Calculated properties

| compound | system | theory | remark | Bader atomic charge of the H atom taking part in the reaction, at the transition state [e] | Bader atomic charge of the Hf atom taking part in the reaction, at the transition state [e] |
|---|---|---|---|---|---|
| a-Si3N4 with an areal density of 4.3 per nm² for NH2 and 4.3 per nm² for NH | reaction N-H* + HfCp(NMe2)3 → N-Hf(C5H5)(NMe2)2* + HNMe2 (HfCp(NMe2)3 = (cyclopentadienyl)tris(dimethylamido)hafnium), 1.16 nm² cell | r2SCAN+rVV10 | one patch of a glass that a learned potential made; the slab has a lower form | 0.47 | 2.38 |